{"formula": "Ru2LaGeP", "sg": "I4mm", "xc": "GGA-PBEsol", "lowest ω_opt(Γ) (< 0 if imaginary) [cm-1]": 116.1, "phonon-limited basal-plane resistivity at 300 K [uOhm cm]": 42.15, "phonon resistivity ρ_ph parallel to c at T = 300 K [uOhm cm]": 13.35, "EPC constant λ": 0.377, "electron mean free path at 300 K [nm]": 6.956}
{"formula": "AlAuTe2", "sg": "I-42d", "xc": "SOGGA", "lowest ω_opt(Γ) (< 0 if imaginary) [cm-1]": 22.25}
{"formula": "Cs2CaI3Cl", "sg": "Immm", "xc": "r²SCAN", "lowest ω_opt(Γ) (< 0 if imaginary) [cm-1]": 21.42, "relative permittivity ε_r (electronic contribution, averaged over directions)": 2.881, "isotropically averaged refractive index n(λ → ∞)": 1.697}
{"formula": "Cu2CaSr", "sg": "Fm-3m", "xc": "r²SCAN", "lowest ω_opt(Γ) (< 0 if imaginary) [cm-1]": 61.54, "EPC constant λ": 0.498, "electron mean free path at 300 K [nm]": 5.970}
{"formula": "Al3Cu4W", "sg": "I4/mmm", "xc": "GGA-PBEsol", "lowest ω_opt(Γ) (< 0 if imaginary) [cm-1]": 121.3}
{"formula": "TiNi2", "sg": "Fd-3m", "xc": "EAM (force field)", "lowest ω_opt(Γ) (< 0 if imaginary) [cm-1]": 84.50}
{"formula": "PdMg2", "sg": "I4/mmm", "xc": "optB86b-vdW", "lowest ω_opt(Γ) (< 0 if imaginary) [cm-1]": 168.3}
{"formula": "Mg2SeTe", "sg": "I-42d", "case": "+0.75% biaxial strain in the (100) plane", "xc": "GGA-PBEsol", "lowest ω_opt(Γ) (< 0 if imaginary) [cm-1]": 58.67, "Tr(κ_L)/3 at 300 K [W/(m·K)]": 7.315, "300 K lattice thermal conductivity (LTC) transverse to the c axis [W/(m·K)]": 7.371, "lattice thermal conductivity parallel to c (300 K) [W/(m·K)]": 7.203, "isotopically pure lattice thermal conductivity κ_pure at 300 K, averaged over x, y and z [W/(m·K)]": 7.557}
{"formula": "hcp Ag", "sg": "P63/mmc", "case": "+6.75% shear strain between [0001] and [11-20]", "xc": "LDA", "lowest ω_opt(Γ) (< 0 if imaginary) [cm-1]": 64.29}
{"formula": "Nb2TiPtS8", "sg": "P3m1", "case": "+2.4% biaxial strain in the (0001) plane, other dimensions held", "xc": "r2SCAN+D3(BJ)", "lowest ω_opt(Γ) (< 0 if imaginary) [cm-1]": 19.80}
{"formula": "Ca3CuSn2", "sg": "P4/mmm", "xc": "HSE", "lowest ω_opt(Γ) (< 0 if imaginary) [cm-1]": 54.90}
{"formula": "CrNb3", "sg": "P4/mmm", "xc": "r²SCAN", "lowest ω_opt(Γ) (< 0 if imaginary) [cm-1]": 112.7}
{"formula": "In3GaSe2S2", "sg": "Cm", "case": "at 3 GPa", "xc": "PET-OMAD-S+D3(BJ) (machine-learned potential)", "lowest ω_opt(Γ) (< 0 if imaginary) [cm-1]": 48.03}
{"formula": "HfS", "sg": "P63/mmc", "case": "on the lattice of TiS", "xc": "r²SCAN", "lowest ω_opt(Γ) (< 0 if imaginary) [cm-1]": 160.3}
{"formula": "As2SO6", "sg": "C2/c", "xc": "r²SCAN", "lowest ω_opt(Γ) (< 0 if imaginary) [cm-1]": 61.67, "relative permittivity ε_r (electronic contribution, averaged over directions)": 3.224, "isotropically averaged refractive index n(λ → ∞)": 1.796}
{"formula": "tetragonal Fe2B", "sg": "I4/mcm", "xc": "r²SCAN", "lowest ω_opt(Γ) (< 0 if imaginary) [cm-1]": -145.0}
{"formula": "Sn2CaAs", "sg": "P4/mmm", "xc": "SOGGA", "lowest ω_opt(Γ) (< 0 if imaginary) [cm-1]": 57.21}
{"formula": "ZnCu2Br4", "sg": "P-42m", "xc": "GFN1-xTB (tight binding)", "lowest ω_opt(Γ) (< 0 if imaginary) [cm-1]": 57.66}
{"formula": "F", "sg": "R-3m", "case": "at 6 GPa", "xc": "HSE06+D3", "lowest ω_opt(Γ) (< 0 if imaginary) [cm-1]": 23.26}
{"formula": "FeB-type MnB", "sg": "Pnma", "xc": "PET-OMat-S (machine-learned potential)", "lowest ω_opt(Γ) (< 0 if imaginary) [cm-1]": 227.8}
{"formula": "V2CaO6", "sg": "C2/m", "case": "-4.5% biaxial strain in the (001) plane, other dimensions held", "xc": "r²SCAN", "lowest ω_opt(Γ) (< 0 if imaginary) [cm-1]": 100.6, "relative permittivity ε_r (electronic contribution, averaged over directions)": 3.991, "isotropically averaged refractive index n(λ → ∞)": 1.998}
{"formula": "Hg4S2SeTe", "sg": "Cm", "xc": "GGA-PBEsol", "lowest ω_opt(Γ) (< 0 if imaginary) [cm-1]": 15.56}
{"formula": "ZnCuHf4N2", "sg": "P-6m2", "xc": "GGA-PBEsol", "lowest ω_opt(Γ) (< 0 if imaginary) [cm-1]": 36.89}
{"formula": "NbTa2Mo3", "sg": "Cmm2", "xc": "SevenNet-l3i5 (machine-learned potential)", "lowest ω_opt(Γ) (< 0 if imaginary) [cm-1]": 38.81}